When the gas-phase abstraction Ru(CH3)Cp(CO)2 + H → Ru(CH2)Cp(CO)2 + H2 is calculated with transition-state theory with Eckart tunneling on PW6B95-D3(BJ)//ωB97X-D3(BJ) (remark: not checked against measurements), the common logarithm of the high-pressure limiting rate coefficient in cm³ molecule⁻¹ s⁻¹ at 100 °C is -13.0, the common logarithm of the high-pressure limiting rate coefficient in cm³ molecule⁻¹ s⁻¹ at 200 °C is -12.6, the common logarithm of the high-pressure limiting rate coefficient in cm³ molecule⁻¹ s⁻¹ at 300 °C is -12.2 and the common logarithm of the high-pressure limiting rate coefficient in cm³ molecule⁻¹ s⁻¹ at 400 °C is -11.9.